First-principles data

Sb2V4O11 in C2/m; PBE+U; theoretical E_g sampled on the k-grid (possibly larger than the full-zone gap, set to 0 when less than 0.1 eV) 0.00 eV
Li5CoF8 in R-3m; DFT-r2SCAN; theoretical E_g sampled on the k-grid (possibly larger than the full-zone gap, set to 0 when less than 0.1 eV) 1.00 eV
Co2MnO5 in C2/c; PBE+U; theoretical E_g sampled on the k-grid (possibly larger than the full-zone gap, set to 0 when less than 0.1 eV) 0.81 eV
K4VBi2 in Cmcm; DFT-PBE; theoretical E_g sampled on the k-grid (possibly larger than the full-zone gap, set to 0 when less than 0.1 eV) 0.53 eV
PrCr2Al9 in P6/mmm; DFT-PBE (remark: 4f levels left out); theoretical E_g sampled on the k-grid (possibly larger than the full-zone gap, set to 0 when less than 0.1 eV) 0.00 eV
Sr2MnGaO5 in Ima2; DFT-r2SCAN; theoretical E_g sampled on the k-grid (possibly larger than the full-zone gap, set to 0 when less than 0.1 eV) 0.00 eV
Ba2CuMn2As4 in Ibam; DFT-PBE; theoretical E_g sampled on the k-grid (possibly larger than the full-zone gap, set to 0 when less than 0.1 eV) 0.00 eV
GdPdSi3 in P2/m; PBE+U; theoretical E_g sampled on the k-grid (possibly larger than the full-zone gap, set to 0 when less than 0.1 eV) 0.00 eV
Ag2NiCrF7 in Imma; PBE+U; theoretical E_g sampled on the k-grid (possibly larger than the full-zone gap, set to 0 when less than 0.1 eV) 1.50 eV
PrMn5Sn in Pnma; DFT-PBE (remark: 4f levels left out); theoretical E_g sampled on the k-grid (possibly larger than the full-zone gap, set to 0 when less than 0.1 eV) 0.00 eV
BaY2Ni2O7 in I4/mmm; PBE+U; theoretical E_g sampled on the k-grid (possibly larger than the full-zone gap, set to 0 when less than 0.1 eV) 0.00 eV
Er4EuZn15 in R-3m; PBE+U (remark: 4f levels left out); theoretical E_g sampled on the k-grid (possibly larger than the full-zone gap, set to 0 when less than 0.1 eV) 0.00 eV
La3SmFe4O12 in Pm; DFT-r2SCAN (remark: 4f levels left out); theoretical E_g sampled on the k-grid (possibly larger than the full-zone gap, set to 0 when less than 0.1 eV) 1.79 eV
Rb2MnFeF8 in P2_1/c; PBE+U; theoretical E_g sampled on the k-grid (possibly larger than the full-zone gap, set to 0 when less than 0.1 eV) 2.13 eV
SrNi2Nb2O9 in Aea2; DFT-r2SCAN; theoretical E_g sampled on the k-grid (possibly larger than the full-zone gap, set to 0 when less than 0.1 eV) 0.00 eV
NaCuV2O6 in C2/c; PBE+U; theoretical E_g sampled on the k-grid (possibly larger than the full-zone gap, set to 0 when less than 0.1 eV) 1.03 eV
NaCaNi2F7 in Imma; PBE+U; theoretical E_g sampled on the k-grid (possibly larger than the full-zone gap, set to 0 when less than 0.1 eV) 5.36 eV
Li5Co2Mn5O12 in C2; PBE+U; theoretical E_g sampled on the k-grid (possibly larger than the full-zone gap, set to 0 when less than 0.1 eV) 0.74 eV
MnCoB3 in Cmcm; DFT-PBE; theoretical E_g sampled on the k-grid (possibly larger than the full-zone gap, set to 0 when less than 0.1 eV) 0.00 eV
RbV3TaO9 in Pmn2_1; DFT-r2SCAN; theoretical E_g sampled on the k-grid (possibly larger than the full-zone gap, set to 0 when less than 0.1 eV) 0.37 eV
Cr2HfSi2 in Pbcm; DFT-PBE; theoretical E_g sampled on the k-grid (possibly larger than the full-zone gap, set to 0 when less than 0.1 eV) 0.00 eV
Cs2Fe2As2O7 in Imm2; PBE+U; theoretical E_g sampled on the k-grid (possibly larger than the full-zone gap, set to 0 when less than 0.1 eV) 2.79 eV
Mn3OF5 in C2/m; DFT-r2SCAN; theoretical E_g sampled on the k-grid (possibly larger than the full-zone gap, set to 0 when less than 0.1 eV) 0.57 eV
InCr2SbO8 in C2/c; PBE+U; theoretical E_g sampled on the k-grid (possibly larger than the full-zone gap, set to 0 when less than 0.1 eV) 0.44 eV
YLu2Fe3O9 in Cmc2_1; DFT-r2SCAN; theoretical E_g sampled on the k-grid (possibly larger than the full-zone gap, set to 0 when less than 0.1 eV) 0.79 eV
V3Mn2SbAs3 in P2/m; DFT-PBE; theoretical E_g sampled on the k-grid (possibly larger than the full-zone gap, set to 0 when less than 0.1 eV) 0.00 eV
Ba8EuB6N12 in Pm-3m; PBE+U; theoretical E_g sampled on the k-grid (possibly larger than the full-zone gap, set to 0 when less than 0.1 eV) 1.55 eV
Na3YV2O8 in P-3m1; PBE+U; theoretical E_g sampled on the k-grid (possibly larger than the full-zone gap, set to 0 when less than 0.1 eV) 3.43 eV
NaMnVO4 in Pnma; PBE+U; theoretical E_g sampled on the k-grid (possibly larger than the full-zone gap, set to 0 when less than 0.1 eV) 2.74 eV
K2Co3TiF12 in R-3m; PBE+U; theoretical E_g sampled on the k-grid (possibly larger than the full-zone gap, set to 0 when less than 0.1 eV) 1.63 eV
Li2CoO2F in P-3m1; DFT-r2SCAN; theoretical E_g sampled on the k-grid (possibly larger than the full-zone gap, set to 0 when less than 0.1 eV) 1.96 eV
Mn3CrGeO7 in P63; DFT-r2SCAN; theoretical E_g sampled on the k-grid (possibly larger than the full-zone gap, set to 0 when less than 0.1 eV) 0.00 eV